First-principles data

Crystal, Symmetry, Case, Functional, Remark, Result
clean GaN(10-10), -, "surface N atom (bonded to H and 3 Ga; level with the adsorbate-free surface's top heavy atom) beside the adsorbed product of the step H2 → H* + H* (H2 dissociates at a bond to H), θ = 1.01 nm⁻²", r2SCAN on r2SCAN+rVV10 geometries, the product may have lower forms, "Bader charge of N (ground state) -1.49 e; Bader charge of N (with the core hole, counting its charge) -1.31 e"
4H-SiC, -, "Mg substituting for Si paired with a C vacancy (Mg_{Si}–V_{C}), 4H structure, net charge -2, Cs-symmetric geometry", PBEsol at r2SCAN's lattice, -, mean distance from Mg to 3 C neighbours (for the defect's Mg) 2.118 Å
7.8 HF nm⁻² on initially bare Si(111) with the (2×2) adatom–rest-atom reconstruction, -, "removal of one surface atom as SiF2(g), A = 1.53 nm² per surface cell", HSE06//r2SCAN+rVV10, "not checked against measurements; a rebuilt layer, which a real surface needn't reach; an upper bound", "removal energy (at the easiest site found, with any ligands taken from the surface) 1.26 eV"
bond scission in adsorbed CH3CH(CH3)NCHCHNC(CH3)CH3 yielding CH3CH(CH3)NCHCHNC(CH2)CH3* + H* on the Ni/Si termination of NiSi(010) (Miller indices for b < a < c), -, -, r2SCAN+rVV10//rev-vdW-DF2, not checked against measurements, reaction energy (each species adsorbed separately) -0.39 eV
extra Ir atom in methyl-doped organosilicate glass (SiCOH) at one CH3 to three Si, -, Fermi level in the centre of the gap, r2SCAN+rVV10 on r2SCAN geometries, not checked against measurements; the glass is a bond-switching model, most stable charge state 0.00 e
EtCpH adsorbed on the Ir(100) surface, -, EtCpH: 1-ethylcyclopentadiene, r2SCAN+rVV10//rev-vdW-DF2, the same calculation in rev-vdW-DF2 missed its lab check on binding energies, harmonic free energy of adsorption at 10 Pa (200 °C) -2.10 eV; harmonic free energy of adsorption at 10 Pa (300 °C) -1.79 eV; harmonic free energy of adsorption at 10 Pa (400 °C) -1.48 eV
Si vacancy with added H near the interface of Si2N2O on Si(001), -, distance from interface 1 into the Si: 3.5 Å, r2SCAN, one site in one model; a broken-symmetry spin state; not checked against measurements, binding energy (positive if bound) relative to a free H atom (charge +1 before and after) 3.29 eV; binding energy (positive if bound) relative to a free H atom (charge 0 before and after) 3.28 eV; binding energy (positive if bound) relative to a free H atom (Fermi level at the VBM of Si) 3.28 eV; binding energy (positive if bound) relative to a free H atom (Fermi level at mid-gap of Si) 3.28 eV
"missing O atom with 2 H atoms added, near the boundary of amorphous ZrO2 on amorphous Al2O3", -, 0.1 Å into the a-Al2O3 from interface 1, r2SCAN, one site in one model; shallow levels aren't counted; the passivant doesn't stay bonded at the defect; the defect moves or rebonds away from this site; its depth differs with its charge, stable charge with the Fermi level at the VBM of amorphous ZrO2 4 e; stable charge with the Fermi level at the CBM of amorphous ZrO2 0.00 e
SiH3N(CH3)2 adsorbed on Si-terminated NiSi2(111) precovered with 8.7 Cl per nm², -, 1.15 nm² cell, rev-vdW-DF2, this method missed its lab check on clean surfaces; the surface itself rearranges, adsorption energy (negative if bound) -0.39 eV
GaP, -, "Cd substituting for Ga paired with a P vacancy (Cd_{Ga}–V_{P}), charge -2, atom: Ga with 3 P at 2.41 to 2.51 Å and 1 Cd at 2.74 Å, 2.1 Å from the defect", PBEsol ΔSCF on r2SCAN geometries, "such values missed their lab check, which had only other elements; one k-point can split like atoms by about 0.3 eV", core-level Ga 2p binding-energy shift (relative to the perfect crystal) -1.19 eV
amorphous In-Zn mixed oxide with a molar In-to-Zn ratio of 1:1, -, "H atom (neighbours In at 1.76 Å (which has 4 O), In at 2.44 Å (5 O); nearest O at 2.39 and 2.53 Å) at an O vacancy with one H 4.2 Å away (charge +1; as H on metal; the missing O was bonded to 3 In and 1 Zn; the metals nearest to the vacant site are In at 2.0 Å, In at 2.3 Å, In at 2.5 Å, Zn at 2.6 Å and Zn at 2.6 Å)", r2SCAN, "such values missed their lab check, which had only other elements; a learned potential made the glass", quadrupole coupling C_Q of ²H 0.058 MHz; field-gradient asymmetry η 0.06
α-quartz SiO2, P3_221, "S substituting for O paired with Sn substituting for Si (S_{O}–Sn_{Si}), charge +1, spin 1/2, about C1 symmetry, nucleus: O with 2 Si at 1.58 to 1.63 Å, 3.01 Å from the atom with the most spin", r2SCAN on HSE06 geometries, -, quadrupole coupling eQVzz/h of ¹⁷O -5.05 MHz; net spin on the atom (in its Voronoi cell) 0.035 electrons
MgZnO2 in space group Pmc2₁ doped to 1.3×10²¹ cm⁻³ with W on the Mg sublattice (6.25% of sites), -, "ordered alloy host, neutral dopants in a periodic supercell, lattice fixed at undoped r2SCAN values, C_s site, without spin-orbit coupling", LAK on r2SCAN geometries, "not checked against measurements; another form is close in energy, and other methods may prefer it", mean energy of the majority-spin W d level in the conduction band (above the valence band edge) 4.86 eV; bottom of the majority-spin W d level in the conduction band (above the valence band edge) 4.69 eV; top of the majority-spin W d level in the conduction band (above the valence band edge) 5.22 eV; filling of the majority-spin W d level in the conduction band 0.0 %; share on W of the majority-spin W d level in the conduction band 58 %
amorphous Ga-Zn oxide (Ga:Zn = 1:2), -, "O atom (bonded to 2 Ga and 1 Zn; 2.57 Å from the defect) at interstitial H (charge -1; as H on metal; nearest metals Zn at 1.7 Å, Zn at 1.7 Å, Zn at 2.6 Å, Ga at 2.7 Å and Zn at 2.7 Å)", r2SCAN, such values missed their lab check; a learned potential made the glass; usually not the lowest form at this charge, quadrupole coupling C_Q of ¹⁷O 5.80 MHz; field-gradient asymmetry η 0.88
"hydroxylated α-Al2O3(0001), with 15.3 bridging OH per nm²", -, "band of the O-H stretch of hydrogen-bonded OH bonded to two Al (the higher in wavenumber of 2 such; one mode per cell) at the reacting site after the step O-SiMe3* + AlMe3 → O-AlMe2* + SiMe4 (earlier: SiMe3(NMe2) binds at O-H and loses NMe2 as HNMe2), 1.4 nm² cell", PBEsol, the product may have lower forms, mean length of the stretching bonds 0.971 Å
a Ga dangling bond (backed by three N) with Ge in place of the Ga near the interface of SiO2 on the polar faces of GaN, -, "0.6 Å into the GaN from interface 1, the Ga face, (0001), of GaN against SiO2", r2SCAN, one site in one model; the same calculation in HSE06 missed its lab check, transition level above valence band of GaN (+1/0) 1.17 eV
bixbyite In2O3, Ia-3, "Si substituting for O (Si_{O}), q = +4, Si displaced from the lattice site on relaxation, similar to a vacancy–interstitial complex, without phonon–carrier scattering", HSE06 (partly with r2SCAN force constants) + T-matrix and Boltzmann transport, "the same calculation in r2SCAN missed its lab check on dopants that give free carriers; the defect's scattering is probably a little low; rough, as it's largely extrapolated to long waves", lattice thermal conductivity at 300 K (1e21 defects/cm³) 2.98 W/(m K)
amorphous In-Zn oxide (In:Zn = 1:2), -, "Zn atom (bonded to 4 O at 1.95 to 2.01 Å), defect-free, quenched sample 5", r2SCAN with semicore states, such values missed their lab check; a learned potential made the glass, quadrupole coupling C_Q of ⁶⁷Zn 7.8 MHz
GaAs, -, "Si substituting for As paired with an As vacancy (Si_{As}–V_{As}), net magnetization 1 μB (q = +1), 0 μB (q = 0)", DD-r2SCAN, one charge is never the lowest (negative U), transition level above valence band (+1/0) 0.15 eV; transition level below conduction band (+1/0) 1.20 eV
the gas-phase dissociative electron attachment e⁻ + Zr(NHtBu)(OMe)3 → Zr(OMe)3 + NHtBu⁻, -, -, PBE0-D3(BJ)//ωB97X-D3(BJ), not checked against measurements, thermochemical threshold energy at 0 K 3.26 eV
"amorphous HfO2 with 6.7 OH per nm², then modified (added HF: 0.8 per nm²)", -, "recoil ejection of F from the surface, 8.904 eV primary knock-on atom F, 0.48 Å deeper than the outermost atom, 1 F–Hf bond to the slab, directed along the normal toward vacuum, 1.19 nm² cell, 0 K, one simulation", r2SCAN molecular dynamics, the fragment may still share charge with the slab where its flight was stopped; a learned potential made the glass, kinetic energy of the F along the normal (at 48.78 fs) 3.36 eV; kinetic energy of the F along the normal (at 57.78 fs) 3.09 eV
bare amorphous InGaZnO4, -, "one impact of a neutral 15 eV Ar atom, incident along the normal, on a line that passes 0.86 Å from O 2.0 Å below the top and 1.02 Å from Zn 2.0 Å below the top, slab at 0 K, at the moment of the greatest force on the projectile", HSE06 on r2SCAN geometries, "not checked against measurements; one trajectory, not a mean; a learned potential made the glass", potential energy (relative to the slab at rest and the projectile far away) 9.32 eV
one carbon atom introduced into the amorphous Ti35Al15N50 structure, -, "in one cell, at the highest saddle of the easiest endless path, with nearby atoms N 1.81, Ti 2.00, Ti 2.02, Ti 2.06, Ti 2.19, Ti 2.24 Å away", r2SCAN, a learned potential made the glass, imaginary vibrational frequency of C in the fixed host (lowest of three modes) 306 cm⁻¹; vibrational frequency of C in the fixed host (middle of three modes) 633 cm⁻¹; vibrational frequency of C in the fixed host (highest of three modes) 753 cm⁻¹
clean Ge(100)-p(2×2) surface with asymmetric dimers, -, "O atom (bonded to H and C) of intact adsorbed EtCOOH, θ = 0.78 nm⁻²", PBEsol ΔSCF on r2SCAN+rVV10 geometries, "less sure, as electrons probably drifted into a level that the hole pulls down", "core-level O 1s binding energy (from the vacuum level of the adsorbate-free surface, calibrated to one measured line) 538.66 eV"